Calculated properties

## Ga1 Ir1 Rh1 Ta1 [I-4m2]
r2SCAN results
states at the Fermi level: 0.19 per eV per atom

## Cu3 Ge1 [I4/mmm]
r2SCAN results
states at the Fermi level: 0.26 per eV per atom

## Mo1 Zr2 [Fd-3m]
r2SCAN results
states at the Fermi level: 0.89 per eV per atom

## ordered Zr0.5Ti0.5Pd7 [P4/mmm]
r2SCAN results
states at the Fermi level: 0.86 per eV per atom

## Mo12 Nb1 V6 [P-1]
r2SCAN results
states at the Fermi level: 0.54 per eV per atom

## Tl9ThTe6 [I4/m]
r2SCAN+rVV10 results
states at the Fermi level: 0.41 per eV per atom

## Co3 Mn4 Ni1 [P4/mmm]
r2SCAN results
states at the Fermi level: 0.64 per eV per atom

## Cu1 La2 Ni4 P3 [P-4m2]
r2SCAN results
states at the Fermi level: 0.48 per eV per atom